With r2SCAN+rVV10, we obtain for orthorhombic Sr₅Sn₂P₆ in #55 a r.m.s. amplitude of vibration of phosphorus parallel to the a axis at 298 K of 0.094 Å, a square root of the b-axis mean-square displacement of P at 298 K of 0.097 Å and a root-mean-square displacement of phosphorus along the c axis at 298 K of 0.094 Å. With HSE06 hybrid DFT, we obtain for rhombohedral Sr₄TeS₃ in #166 an electronic part of the relative permittivity (εel) of 4.56, a refractive index of 2.14, a birefringence Δn of 0.020, a normal-incidence reflectivity from ε∞ of 0.131 and an αel of 30.5 Å³ per formula unit.